PET-OMAD-S (machine-learned potential) gives sulvanite-type Cu3TaS4 (P-43m) a lowest optical-branch frequency at the BZ center (negative for an imaginary mode) of 85.03 cm^-1. PET-OMat-S (machine-learned potential) predicts that trigonal TiWCN (P3) has a lowest optical-branch frequency at the BZ center (negative for an imaginary mode) of 105.5 cm^-1. PET-MAD-S 1.6 (machine-learned potential) gives tetragonal Hf2SeSH4 (P4/mmm) a lowest optical-branch frequency at the BZ center (negative for an imaginary mode) of -339.6 cm^-1. DFT-r2SCAN predicts that CdHgTe2 (P3m1) (-3% uniaxial strain along [11-20], other dimensions held) has a lowest optical-branch frequency at the BZ center (negative for an imaginary mode) of 19.20 cm^-1. DFT-PBEsol predicts that trigonal GaBP2 (P3m1) (+2% biaxial strain in the (0001) plane, other dimensions held) has a lowest optical-branch frequency at the BZ center (negative for an imaginary mode) of 117.6 cm^-1. DFT-PBEsol gives rutile HfO2 (+1% uniaxial strain along [110]) a lowest optical-branch frequency at the BZ center (negative for an imaginary mode) of 96.48 cm^-1, a mean high-frequency relative permittivity of 4.717 and a static refractive index n(0) averaged over directions of 2.172. Measurements on unstrained HfO2 (phase not stated) find an electronic permittivity of 4 (refractive index squared) and a refractive index of 1.95 (infrared). MACE-MPA-0 (machine-learned potential) predicts that tetragonal MgSn3O4 (P4/mmm) (remark: doubtful: it relaxed to a cell whose proportions differ from the given one's by over 8%) has a lowest optical-branch frequency at the BZ center (negative for an imaginary mode) of -217.3 cm^-1. DFT-PBEsol gives Hg2SSe (P3m1) a lowest optical-branch frequency at the BZ center (negative for an imaginary mode) of 19.51 cm^-1. PET-MAD-S 1.6 (machine-learned potential) gives rhombohedral InGaAl2Se6 (R3) a lowest optical-branch frequency at the BZ center (negative for an imaginary mode) of 73.00 cm^-1. DFT-PBE gives trigonal CuAlTe2 (P3m1) (-3% biaxial strain in the (0001) plane) a lowest optical-branch frequency at the BZ center (negative for an imaginary mode) of 15.06 cm^-1. DFT-PBE gives tetragonal ordered AlAs0.5Sb0.5 (P-4m2) a lowest optical-branch frequency at the BZ center (negative for an imaginary mode) of 58.20 cm^-1. GFN1-xTB (tight binding) predicts that omega-phase Ti has a lowest optical-branch frequency at the BZ center (negative for an imaginary mode) of -35.26 cm^-1. CHGNet 0.3.0 (machine-learned potential) predicts that tetragonal HfGeO4 (I-4m2) has a lowest optical-branch frequency at the BZ center (negative for an imaginary mode) of 110.6 cm^-1. MACE-MPA-0 (machine-learned potential) predicts that In4GeO8 (C2/m) has a lowest optical-branch frequency at the BZ center (negative for an imaginary mode) of -49.43 cm^-1. DFT-r2SCAN predicts that a two-dimensional (2D) nanosheet of GeTe (-1% biaxial strain in its plane) has a lowest optical-branch frequency at the BZ center (negative for an imaginary mode) of 62.99 cm^-1. DFT-r2SCAN predicts that a sheet of GaTe has a lowest optical-branch frequency at the BZ center (negative for an imaginary mode) of 46.59 cm^-1.